Computed values

| formula | symmetry | case | method | remark | calculated band gap [eV] | observed |
|---|---|---|---|---|---|---|
| PbHg2STe2 | P3m1 | - | PBEsol | doubtful: the gap is so narrow that the bands may be crossed or inverted | 0.1 | - |
| berthierite (FeSb2S4) | Pnma | at 2 GPa | PBEsol | doubtful: the gap is so narrow that the bands may be crossed or inverted | 0.1 | - |
| α-cristobalite SiO2 | - | - | r2SCAN0 | - | 8.4 | SiO2 (amorphous, fused silica): band gap 9.0 eV (298 K) |
| K2BiNbO6 | Pmm2 | on the lattice of K2TaNbO6 | r²SCAN | - | 0.0 | - |
| Al1 In1 O3 | #161 | - | GW (G0W0@PBEsol) | - | 3.8 | - |
| Ca2 In1 Li1 O4 | #123 | - | PW91 | - | 0.0 | - |
| Ge4 S3 Sn4 Te9 | #1 | -1.5% uniaxial strain along [100] | HSE06@PBE | - | 0.7 | - |
| HfSe2 | Fm-3m | - | PBE+D3(BJ) | - | 0.0 | HfSe2 (phase not stated): band gap 1.13 eV (single crystal, 298 K, indirect, E perpendicular to c, optical transmission) |
| Hf1 O4 Si1 | #65 | on the lattice of TiSiO4 | GW (G0W0@PBE) | - | 3.8 | unstrained Hf1 O4 Si1 (amorphous): band gap 6.0 eV |
| FeCo2Ni | Pmmm | - | PBE | - | 0.0 | - |
| ordered HgS0.5Se0.5 | #8 | on the lattice of Cd2SSe | SCAN | - | 0.0 | - |
| ordered Hf0.5Zr0.5O2 | #65 | - | HSE06@PBE | - | 5.6 | - |
| TiCuAl2 | Imm2 | +4.5% uniaxial strain along [010] | PBE | - | 0.0 | - |
| Cu1 O6 V2 | #12 | - | BLYP | - | 0.5 | - |
| Mg3 Sb2 | #224 | - | r²SCAN | - | 0.8 | Mg3 Sb2 (α, P-3m1): band gap 0.82 eV (298 K) |
| N1 Nb1 | #186 | - | LDA | - | 0.0 | N1 Nb1 (δ, cubic, Fm-3m): band gap 0 eV (a metal, no gap) |
| Al2 In2 N6 Sc1 Y1 | #156 | +1% uniaxial strain along [0001] | HSE06 | - | 2.5 | - |
| Al1 Ga2 O6 Sc1 | #8 | - | HSEsol | - | 5.3 | - |
| In2 Li1 Mg2 Sc3 | #115 | - | PBE | - | 0.0 | - |
| ordered Mg0.5Zn0.5O | #160 | -1% biaxial strain in the (10-10) plane | PBE0@PBE | - | 4.1 | Mg0.5Zn0.5O (alloy): band gap 4.5 eV (film) |
| Cd1 Mg1 S1 Se1 | #160 | -2.4% uniaxial strain along [0001] | HSE06@PBE | - | 2.5 | - |
| calcite-type GaBO3 | R-3c | +2.4% biaxial strain in the (0001) plane | r²SCAN | - | 4.5 | - |
| InSe | - | sheet, +1.6% uniaxial strain in its plane, at right angles to a shortest lattice vector, other dimensions held | HSE06@PBE | - | 1.8 | - |
| Al2 Ga6 Se7 Te1 | #156 | +1% biaxial strain in the (10-10) plane | HSE06@PBE | - | 1.1 | - |